First-principles data

Eu2VO4 [C2/m] was studied in r2SCAN+U, where its mean Bader basin volume (Eu) equals 16.5 Å³, its mean Bader basin volume (V) equals 7.1 Å³ and its mean Bader basin volume (O) equals 12.6 Å³.

Within r2SCAN+U, orthorhombic CrLi5Br8 [Cmmm] is found to have an electron effective mass of 3.20 electron masses.

orthorhombic ZnAuCa2 [Amm2] was studied in r2SCAN, where its mean Bader charge (Ca) equals 1.35 e, its mean Bader charge (Au) equals -1.75 e and its mean Bader charge (Zn) equals -0.95 e.

cubic SnMnPd2 [Fm-3m] was studied in r2SCAN, where its bulk modulus equals 141 GPa.

Within r2SCAN, YIrB [P-6m2] is found to have a formation energy of -0.75 eV per atom.

Within r2SCAN+rVV10, SrLa5Te8 [I-4] is found to have a formation energy of -1.90 eV per atom.

tetragonal Ga8ZnY2 [P4/mmm] was studied in r2SCAN, where its absorption of a small sphere in water (400 to 700 nm) equals 9.9 μm²/μm³ and its absorption of a small sphere in water (700 to 1350 nm) equals 2.8 μm²/μm³.

orthorhombic CuBa2 [Pnma] was studied in r2SCAN+rVV10, where its magnetic moment equals 0.00 μB per atom.

Within r2SCAN, NbIr2Pt [P4/mmm] is found to have an interband ε2 (0.5 eV) of 21, an interband ε2 (0.75 eV) of 28, an interband ε2 (1 eV) of 38, an interband ε2 (1.25 eV) of 31, an interband ε2 (1.5 eV) of 30 and an interband ε2 (2 eV) of 42.

Measurements on Bi2Ti2O7 (Fd-3m) find a band gap of 2.8 eV (pyrochlore, approximate). Within r2SCAN, cubic pyrochlore bismuth pyrotitanate is found to have a calculated band gap of 3.06 eV.

Within r2SCAN, orthorhombic Al10Ru2Sc [Cmcm] is found to have a mean Bader basin volume (Sc) of 12.4 Å³, a mean Bader basin volume (Ru) of 39.1 Å³ and a mean Bader basin volume (Al) of 11.4 Å³.

Within r2SCAN, rhombohedral ZnAg2Sr4 [R-3m] is found to have a permittivity at 633 nm (ε1) of -7.1 and a permittivity at 633 nm (ε2) of 4.6.

triclinic NaTmSe2O8 [P-1] was studied in r2SCAN shifted to the HSE06 gap, where its refractive index at long wavelengths equals 1.74, its electronic permittivity equals 3.03, its refractive index at 589 nm equals 1.76, its birefringence at long wavelengths equals 0.057, its birefringence at 589 nm equals 0.059 and its Abbe number equals 54.

trigonal BiY3Sb2 [P-3m1] was studied in r2SCAN+rVV10, where its absorption of a small sphere in water (400 to 700 nm) equals 12 μm²/μm³ and its absorption of a small sphere in water (700 to 1350 nm) equals 4.4 μm²/μm³.

orthorhombic CrY3C3 [Cmcm] was studied in r2SCAN, where its formation energy equals -0.42 eV per atom.

Within r2SCAN, monoclinic Cd2K2TeO6 [C2/m] is found to have a bulk over shear modulus of 2.11, a longitudinal sound speed of 4.80 km/s, a transverse sound speed of 2.59 km/s, a mean sound speed of 2.89 km/s, a Debye temperature of 343 K and a minimum lattice thermal conductivity of 0.88 W/(m K).